First-principles data

- monoclinic PbCdSn2Se4 (space group P2/m, no. 10), +1.6% biaxial strain in the (001) plane: BEEF-vdW theoretical band gap 0.00 eV
- Ga2AlAs3 (space group I-4m2), at 0.5 GPa: DFT-PBEsol volume 22.6 Å³/atom
- Pt2NiCuAl2 (space group R3m), +2.25% shear strain between [1-100] and [11-20]: DFT-PBEsol theoretical band gap 0.00 eV
- hexagonal NaAcTe2 (space group P6_3/mmc, no. 194): DFT (r2SCAN) static dielectric constant 14.7
- 2H-WTe2, +0.8% uniaxial strain along [0001]: r²SCAN+rVV10 (remark: without LO-TO splitting) highest zone-center phonon 247 cm-1
- trigonal InAl3SbAs3 (space group P3m1, no. 156), on the lattice of GaAl3SbAs3: DFT-PBEsol theoretical band gap 0.49 eV
- gamma′-GaSe, -4.5% biaxial strain in the (0001) plane, other dimensions held: HSE06+D3 mean distance to the nearest neighbour 2.413 Å, shortest distance from Ga to its first shell of neighbours 2.413 Å, longest distance from Ga to its first shell of neighbours 2.433 Å
- tetragonal Ta3Nb5Mo4 (space group I4/mmm, no. 139): DFT (r2SCAN) volume 17.1 Å³/atom
- tetragonal Cd2YSnN (space group P4/mmm, no. 123): DFT (r2SCAN) volume 20.4 Å³/atom
- orthorhombic VWAuPt (space group Pmmm, no. 47): DFT-PBEsol volume 14.9 Å³/atom
- Cu10SnGe (space group C2/m), at 1.5 GPa: DFT-PBEsol density of states within about 0.4 eV of the Fermi level 0.290 states/eV per atom
- monoclinic MgAgInTe3 (space group Cm, no. 8): hybrid DFT (HSE06) volume 34.1 Å³/atom
- hexagonal Au3Si (space group P6_3/mmc, no. 194): r²SCAN-L formation energy 0.25 eV/atom
- TiSe2 (space group Pbcn), -1.6% biaxial strain in the (001) plane: PET-OMAD-S (machine-learned potential) energy relative to the unstrained cell 4.335 meV/atom, mean in-plane stress, positive in tension -2.151 GPa
- GaAlTeS (space group P3m1), -1.6% biaxial strain in the (0001) plane: r²SCAN+rVV10 energy relative to the unstrained cell 5.014 meV/atom, mean in-plane stress, positive in tension -1.948 GPa
- orthorhombic Ag4Zn2Ga (space group Cmmm, no. 65): hybrid DFT (HSE06) density of states within about 0.2 eV of the Fermi level 0.220 states/eV per atom
- tetragonal GaAl4As4Sb (space group I-4m2, no. 119): hybrid DFT (HSE06) theoretical band gap 1.62 eV
- RbZn2BO3Cl2 (space group R32), at 3 GPa: DFT (r2SCAN) volume 19.7 Å³/atom
- CoSn4 (space group Ccce): TM (remark: doubtful: it includes the strain energy of another functional's geometry) formation energy -0.20 eV/atom
- hexagonal Sc3CuAl3Ge2 (space group P-62m, no. 189): DFT-PBEsol shear modulus (Hill average) 66.29 GPa, Young's modulus (Hill average) 163.0 GPa, elastic constant C11 173.5 GPa, elastic constant C12 61.43 GPa, elastic constant C13 63.53 GPa, elastic constant C33 180.4 GPa
- tetragonal NaK2F3 (space group I4/mmm, no. 139): hybrid DFT (HSE06) (remark: doubtful: it includes the strain energy of another functional's geometry) formation energy -2.76 eV/atom
- β-Al2TiO5: DFT (r2SCAN) lowest optical phonon at the zone centre (negative if imaginary) 166.6 cm⁻¹, mean electronic relative permittivity 3.851, long-wavelength refractive index (mean over directions) 1.962 [observed: refractive index = 2.04 (orthorhombic, at 589 nm, greatest principal value)]
- cubic MoMn2Si (space group Fm-3m, no. 225): DFT (r2SCAN) density 8.191 g/cm³, mean distance to the nearest neighbour 2.488 Å, lattice constant a 5.746 Å, mean distance from the Mo site to its 8 nearest neighbours 2.488 Å
- monoclinic Ge5C (space group P2_1, no. 4): DFT-PBEsol formation energy 0.48 eV/atom